a-SiAlZrON (24.3 at.% Si, 13 at.% Al, 3.2 at.% Zr, 29.1 at.% O and 30.3 at.% N) by r2SCAN+rVV10 (remark: a learned potential made the glass; this method failed its lab check; its conductivities tend to be low) → AF thermal conductivity at 300 K 1.17 W m⁻¹ K⁻¹, coefficient of thermal diffusivity at 300 K 0.545 mm²/s
amorphous indium gallium tin hafnium oxide (In₀.₅₃Ga₀.₂₈Sn₀.₁₂Hf₀.₀₇O₁.₅₉₅) by r2SCAN+rVV10 (remark: a learned potential made the glass; this method failed its lab check; its conductivities tend to be low) → AF thermal conductivity at 300 K 0.791 W m⁻¹ K⁻¹, coefficient of thermal diffusivity at 300 K 0.315 mm²/s
a-Se-Te-Ge (36 at.% Te and 14 at.% Ge, balance Se) by r2SCAN+rVV10 (remark: a learned potential made the glass; this method failed its lab check; its conductivities tend to be low) → AF thermal conductivity at 300 K 0.127 W m⁻¹ K⁻¹, coefficient of thermal diffusivity at 300 K 0.105 mm²/s
amorphous Sn77Ge23 oxide by r2SCAN+rVV10 (remark: a learned potential made the glass; this method failed its lab check; its conductivities tend to be low) → AF thermal conductivity at 300 K 0.751 W m⁻¹ K⁻¹, coefficient of thermal diffusivity at 300 K 0.311 mm²/s
a-IZO (In:Zn = 92:8) by r2SCAN+rVV10 (remark: a learned potential made the glass; this method failed its lab check; its conductivities tend to be low) → AF thermal conductivity at 300 K 0.789 W m⁻¹ K⁻¹, coefficient of thermal diffusivity at 300 K 0.318 mm²/s
a-HfSiON (19.2 at.% Hf, 19.2 at.% Si, 30.8 at.% O and 30.8 at.% N) by r2SCAN+rVV10 (remark: a learned potential made the glass; this method failed its lab check; its conductivities tend to be low) → AF thermal conductivity at 300 K 0.692 W m⁻¹ K⁻¹, coefficient of thermal diffusivity at 300 K 0.309 mm²/s
a-Si₅₄C₄₆ (mass density 2.253 g cm⁻³) by r2SCAN+rVV10 (remark: a learned potential made the glass; this method failed its lab check; its conductivities tend to be low) → AF thermal conductivity at 300 K 0.896 W m⁻¹ K⁻¹, coefficient of thermal diffusivity at 300 K 0.518 mm²/s
a-Ge-Se-Te (31 at.% Se and 22 at.% Te, balance Ge) by r2SCAN+rVV10 (remark: a learned potential made the glass; this method failed its lab check; its conductivities tend to be low) → AF thermal conductivity at 300 K 0.180 W m⁻¹ K⁻¹, coefficient of thermal diffusivity at 300 K 0.128 mm²/s